DFT results

- N2 Nd1 Pm1 in R-3m: r2SCAN+rVV10 density 7.86 g cm⁻³, formation energy with respect to competing phases 1 meV/atom
- Ge2 Ni2 Y1 in I4/mmm: r2SCAN density 7.34 g cm⁻³, formation energy with respect to competing phases -46 meV/atom, cohesive energy of the solid 4.95 eV atom⁻¹, total DOS at the Fermi energy 0.61 per eV per atom
- CdCo2F6 in Immm: r2SCAN+rVV10 density 5.77 g cm⁻³, formation energy with respect to competing phases 42 meV/atom, cohesive energy of the solid 4.16 eV atom⁻¹
- NaGa2H7 in P21/c: r2SCAN density 1.80 g cm⁻³, formation energy with respect to competing phases 56 meV/atom, cohesive energy of the solid 2.35 eV atom⁻¹
- Na1 Se4 Tl3 in I422: r2SCAN density 7.08 g cm⁻³, formation energy with respect to competing phases 16 meV/atom, cohesive energy of the solid 2.70 eV atom⁻¹
- RbAlSb2 in P-421m: r2SCAN+rVV10 density 3.78 g cm⁻³, formation energy with respect to competing phases 84 meV/atom, cohesive energy of the solid 2.88 eV atom⁻¹
- K2MnS2 in Ibam: r2SCAN+rVV10 density 2.51 g cm⁻³, formation energy with respect to competing phases -39 meV/atom, cohesive energy of the solid 3.64 eV atom⁻¹
- Na1 Nb1 O3 in P4mm: r2SCAN+U density 4.36 g cm⁻³; vs observed: Na1 Nb1 O3 (orthorhombic, Pbcm): density 4.55 g/cm³
- Cs2FeO4 in C2/m: r2SCAN+U density 4.29 g cm⁻³, formation energy with respect to competing phases 75 meV/atom
- Be2 Mn2 Pt1 in Cmmm: r2SCAN+rVV10 density 9.10 g cm⁻³, cohesive energy of the solid 4.49 eV atom⁻¹, total DOS at the Fermi energy 0.418 per eV per atom
- C2N2S2 in C2: r2SCAN+D4 density 1.70 g cm⁻³, formation energy with respect to competing phases 562 meV/atom
- Sr7Fe2Se10 in C2/m: r2SCAN density 4.54 g cm⁻³, cohesive energy of the solid 4.27 eV atom⁻¹
- As2 Ir1 La2 in P6_3/mmc: r2SCAN density 8.18 g cm⁻³, formation energy with respect to competing phases 97 meV/atom, cohesive energy of the solid 5.52 eV atom⁻¹, total DOS at the Fermi energy 0.53 per eV per atom
- Mn2Ge3O8 in R-3m: r2SCAN+U+rVV10 density 5.45 g cm⁻³, formation energy with respect to competing phases 24 meV/atom
- Cs2CaNiF6 in Fm-3m: r2SCAN density 4.88 g cm⁻³, formation energy with respect to competing phases 10 meV/atom, cohesive energy of the solid 4.49 eV atom⁻¹
- Au1 Lu1 Te2 in C2/m: r2SCAN+rVV10 density 7.48 g cm⁻³, cohesive energy of the solid 4.15 eV atom⁻¹